Computed values

La$_2$Pd$_3$AlGe$_4$ (lanthanum palladium aluminum germanide) in P$\bar{4}$m2 by r2SCAN -> electrons per atom (filled shells, Al 3p) 2.0, band centre from the Fermi level (filled shells, Al 3p) -4.22 eV, electrons per atom (filled shells, Ge 4s) 1.4, band centre from the Fermi level (filled shells, Ge 4s) -8.85 eV, electrons per atom (filled shells, Ge 4p) 2.8, band centre from the Fermi level (filled shells, Ge 4p) -3.23 eV
Ra$_2$ThO$_4$ (radium thorium oxide) in Pbam by r2SCAN -> electrons per atom (filled shells, Th 6d) 1.5, band centre from the valence band top (filled shells, Th 6d) -1.87 eV, electrons per atom (filled shells, Th 5f) 0.7, band centre from the valence band top (filled shells, Th 5f) -0.85 eV, electrons per atom (filled shells, O 2p) 5.1, band centre from the valence band top (filled shells, O 2p) -1.17 eV
C$_{10}$H$_7$N$_3$S$_2$ in P2$_1$/m by r2SCAN+rVV10 -> electrons per atom (filled shells, C 2p) 2.7, band centre from the valence band top (filled shells, C 2p) -5.15 eV, electrons per atom (filled shells, H 1s) 0.7, band centre from the valence band top (filled shells, H 1s) -5.66 eV, electrons per atom (filled shells, N 2p) 3.4, band centre from the valence band top (filled shells, N 2p) -3.55 eV
Sr$_3$Cu$_2$Cd$_2$Sb$_4$ (strontium copper cadmium antimonide) in P$\bar{3}$m1 by r2SCAN+rVV10 -> electrons per atom (filled shells, Sb 5p) 4.7, band centre from the valence band top (filled shells, Sb 5p) -2.78 eV
Nd2MgSnO6 in P21/c by r2SCAN -> electrons per atom (filled shells, Nd 5d) 1.2, band centre from the valence band top (filled shells, Nd 5d) -2.05 eV, electrons per atom (filled shells, Sn 5s) 0.6, band centre from the valence band top (filled shells, Sn 5s) -5.88 eV, electrons per atom (filled shells, Sn 5p) 0.9, band centre from the valence band top (filled shells, Sn 5p) -3.25 eV
Tl$_3$InF$_4$ (thallium indium fluoride) in Pmn2$_1$ by r2SCAN+rVV10 -> electrons per atom (filled shells, Tl 6s) 1.7, band centre from the valence band top (filled shells, Tl 6s) -4.28 eV, electrons per atom (filled shells, Tl 6p) 0.7, band centre from the valence band top (filled shells, Tl 6p) -4.30 eV, electrons per atom (filled shells, In 5s) 1.3, band centre from the valence band top (filled shells, In 5s) -2.50 eV
C$_5$H$_4$Br$_2$S$_4$ in P2$_1$/c by r2SCAN+rVV10 -> electrons per atom (filled shells, C 2p) 3.2, electrons per atom (filled shells, H 1s) 0.7, band centre from the valence band top (filled shells, H 1s) -5.90 eV, electrons per atom (filled shells, S 3p) 4.0, band centre from the valence band top (filled shells, S 3p) -3.34 eV, electrons per atom (filled shells, Br 4p) 5.1
PtAuSb in C2/m by r2SCAN -> electrons per atom (filled shells, Pt 5d) 9.1, band centre from the Fermi level (filled shells, Pt 5d) -3.43 eV, electrons per atom (filled shells, Au 5d) 9.7, band centre from the Fermi level (filled shells, Au 5d) -4.31 eV, electrons per atom (filled shells, Sb 5s) 1.8, band centre from the Fermi level (filled shells, Sb 5s) -9.53 eV
ScVO$_3$ (scandium vanadium oxide) in R$\bar{3}$ by r2SCAN+U -> electrons per atom (filled shells, Sc 3d) 1.2, band centre from the valence band top (filled shells, Sc 3d) -4.56 eV, electrons per atom (filled shells, V 3d) 3.1, band centre from the valence band top (filled shells, V 3d) -2.37 eV, electrons per atom (filled shells, O 2p) 5.0, band centre from the valence band top (filled shells, O 2p) -4.14 eV
LiBi$_2$TaS$_6$ (lithium bismuth tantalum sulfide) in R3 by r2SCAN -> electrons per atom (filled shells, Bi 6s) 1.9, band centre from the valence band top (filled shells, Bi 6s) -10.12 eV, electrons per atom (filled shells, Bi 6p) 2.1, electrons per atom (filled shells, Ta 5d) 3.5, electrons per atom (filled shells, S 3p) 4.7, band centre from the valence band top (filled shells, S 3p) -2.41 eV
MgTi$_4$GaC$_2$ (magnesium titanium gallium carbide) in P$\bar{6}$m2 by r2SCAN -> electrons per atom (filled shells, C 2p) 3.4, band centre from the Fermi level (filled shells, C 2p) -3.45 eV
CaPb$_3$Zr$_4$O$_{12}$ (calcium lead zirconium oxide) in P1 by r2SCAN -> electrons per atom (filled shells, Pb 6s) 1.9, band centre from the valence band top (filled shells, Pb 6s) -5.63 eV, electrons per atom (filled shells, Pb 6p) 0.9, band centre from the valence band top (filled shells, Pb 6p) -3.21 eV, electrons per atom (filled shells, Zr 4d) 1.8, band centre from the valence band top (filled shells, Zr 4d) -3.48 eV
ZnSb$_4$(NH$_3$)$_6$S$_7$ in P$\bar{1}$ by r2SCAN+rVV10 -> electrons per atom (filled shells, N 2p) 4.4, band centre from the valence band top (filled shells, N 2p) -5.68 eV, electrons per atom (filled shells, H 1s) 0.5, band centre from the valence band top (filled shells, H 1s) -7.05 eV, electrons per atom (filled shells, S 3p) 4.6, band centre from the valence band top (filled shells, S 3p) -1.99 eV
ScRu2In in Fm-3m by r2SCAN -> electrons per atom (filled shells, Sc 3d) 1.8, band centre from the Fermi level (filled shells, Sc 3d) -1.88 eV, electrons per atom (filled shells, Ru 4d) 7.5, band centre from the Fermi level (filled shells, Ru 4d) -1.56 eV, electrons per atom (filled shells, In 5s) 1.1, band centre from the Fermi level (filled shells, In 5s) -6.30 eV
C$_{23}$H$_{15}$BrO in P2$_1$ by r2SCAN+rVV10 -> electrons per atom (filled shells, Br 4p) 5.0, band centre from the valence band top (filled shells, Br 4p) -3.07 eV
Y$_3$AlTe (yttrium aluminum telluride) in C2/m by r2SCAN+rVV10 -> electrons per atom (filled shells, Te 5p) 4.5, band centre from the Fermi level (filled shells, Te 5p) -4.06 eV
CaNiIrGa$_2$ intermetallic in I$\bar{4}$m2 by r2SCAN -> electrons per atom (filled shells, Ni 3d) 8.9, band centre from the Fermi level (filled shells, Ni 3d) -1.75 eV, electrons per atom (filled shells, Ir 5d) 8.2, band centre from the Fermi level (filled shells, Ir 5d) -2.75 eV, electrons per atom (filled shells, Ga 4s) 1.3, band centre from the Fermi level (filled shells, Ga 4s) -6.93 eV
Li$_3$Sc$_2$VO$_6$ (lithium scandium vanadium oxide) in P$\bar{1}$ by r2SCAN+U -> electrons per atom (filled shells, Sc 3d) 1.3, band centre from the valence band top (filled shells, Sc 3d) -4.32 eV, electrons per atom (filled shells, V 3d) 3.2, band centre from the valence band top (filled shells, V 3d) -2.29 eV, electrons per atom (filled shells, O 2p) 5.1, band centre from the valence band top (filled shells, O 2p) -3.84 eV
Li3ScI6 in C2 by r2SCAN+rVV10 -> electrons per atom (filled shells, Sc 3d) 1.6, electrons per atom (filled shells, I 5p) 5.5, band centre from the valence band top (filled shells, I 5p) -1.51 eV
Sc$_2$MgNi$_3$ intermetallic in P4/mmm by r2SCAN -> electrons per atom (filled shells, Sc 3d) 2.0, band centre from the Fermi level (filled shells, Sc 3d) -2.20 eV, electrons per atom (filled shells, Ni 3d) 8.9, band centre from the Fermi level (filled shells, Ni 3d) -1.95 eV
La$_6$IrGe$_2$ (lanthanum iridium germanide) in P$\bar{6}$2m by r2SCAN -> electrons per atom (filled shells, La 5d) 2.2, band centre from the Fermi level (filled shells, La 5d) -1.76 eV, electrons per atom (filled shells, La 4f) 0.2, band centre from the Fermi level (filled shells, La 4f) -1.46 eV, electrons per atom (filled shells, Ir 5d) 7.9, band centre from the Fermi level (filled shells, Ir 5d) -2.74 eV
YMgPd$_5$As$_2$ (yttrium magnesium palladium arsenide) in P4/mmm by r2SCAN -> electrons per atom (filled shells, As 4p) 3.6, band centre from the Fermi level (filled shells, As 4p) -4.87 eV
K2Cd(CO3)2 in R-3m by r2SCAN -> electrons per atom (filled shells, K 3p) 6.0, band centre from the valence band top (filled shells, K 3p) -11.89 eV, electrons per atom (filled shells, Cd 4d) 10, band centre from the valence band top (filled shells, Cd 4d) -6.65 eV, electrons per atom (filled shells, C 2p) 1.4, band centre from the valence band top (filled shells, C 2p) -6.03 eV
Zr$_4$SnN$_2$S in P$\bar{6}$m2 by r2SCAN -> electrons per atom (filled shells, N 2p) 4.0, band centre from the Fermi level (filled shells, N 2p) -5.56 eV, electrons per atom (filled shells, S 3p) 4.6, band centre from the Fermi level (filled shells, S 3p) -5.60 eV